When neutral interstitial F in MgY<sub>2</sub>S<sub>4</sub> (Cmc2<sub>1</sub>) (42-atom cell, from the pure elements) is calculated with HSE06 (remark: doubtful: it includes the strain energy of another functional's geometry), the formation energy is -1.35 eV.
When a neutral Cd antisite on the Hg site (next to 3 S and 1 Te) in Cd<sub>2</sub>Hg<sub>2</sub>S<sub>3</sub>Te (Pm) (32-atom cell, from the pure elements) is calculated with SCAN (remark: doubtful: it includes the strain energy of another functional's geometry), the formation energy is -1.05 eV.
We ran PET-OMat-S (machine-learned potential) on a neutral Ga antisite on the Sb site (site 5 of 5) in Ga<sub>2</sub>Al<sub>5</sub>As<sub>2</sub>Sb<sub>5</sub> (R3m) (42-atom cell, from the pure elements) and found that its formation energy is 1.22 eV.
When a neutral Ag self-interstitial in PtAg<sub>15</sub> (P-6m2) (32-atom cell, Ag-rich) is calculated with HSE06 (remark: doubtful: it includes the strain energy of another functional's geometry), the formation energy is 3.86 eV.
We ran r²SCAN on a neutral Sn interstitial in KNaSn2Cl6 (R3) (30-atom cell, from the pure elements) (remark: doubtful: it includes the strain energy of another functional's geometry) and found that its formation energy is 1.57 eV.
When a neutral Ge antisite on the Zn site in SrMgZnGe<sub>2</sub> (I-4m2) (25-atom cell, from the pure elements) is calculated with PET-OMat-S (machine-learned potential), the formation energy is 0.59 eV.
We ran r²SCAN on neutral interstitial B in Sc<sub>2</sub>GeSe (R-3m) (28-atom cell, from the pure elements) and found that its formation energy is 1.02 eV.
When neutral interstitial H in CuAsO<sub>4</sub> (I-4) (24-atom cell, from the pure elements) is calculated with optB86b-vdW (remark: doubtful: it includes the strain energy of another functional's geometry), the formation energy is -1.42 eV.
We ran SevenNet-0 (machine-learned potential) on a neutral vacant Bi site in Au<sub>3</sub>InSbBi (P2<sub>1</sub>/m) (24-atom cell, from the pure elements) and found that its formation energy is 0.45 eV.
We ran PBEsol on a neutral O vacancy (site 3 of 8) in Na2Te3Mo3O16 (C2) (24-atom cell, from the pure elements) and found that its formation energy is 3.17 eV.
We ran MS-PBEl on a neutral Sn antisite on the Ge site in SnGeTe<sub>3</sub> (P-31m) (30-atom cell, from the pure elements) (remark: doubtful: it includes the strain energy of another functional's geometry) and found that its formation energy is 0.13 eV.
We ran r2SCAN+SOC on a neutral Sc vacancy in Sc2Ga5Al (Pbam) (32-atom cell, from the pure elements) (remark: doubtful: it includes the strain energy of another functional's geometry) and found that its formation energy is 2.21 eV.
We ran HSE06 on neutral interstitial C in Fe<sub>4</sub>NiGa<sub>2</sub> (R-3m) (28-atom cell, from the pure elements) (remark: doubtful: it includes the strain energy of another functional's geometry) and found that its formation energy is 2.14 eV.
When a neutral vacant Ge site (site 1 of 3) in La<sub>2</sub>Pd<sub>3</sub>RuGe<sub>4</sub> (P-4m2) (30-atom cell, from the pure elements) is calculated with r²SCAN, the formation energy is 1.13 eV.
We ran r2SCAN+rVV10 on a neutral H interstitial in LaCoC (P42/mmc) (24-atom cell, from the pure elements) and found that its formation energy is -0.62 eV.
When a neutral vacant Cd site in Cd<sub>2</sub>HgS<sub>2</sub>Te (Imm2) (30-atom cell, from the pure elements) is calculated with HSE06 (remark: doubtful: it includes the strain energy of another functional's geometry), the formation energy is 3.85 eV.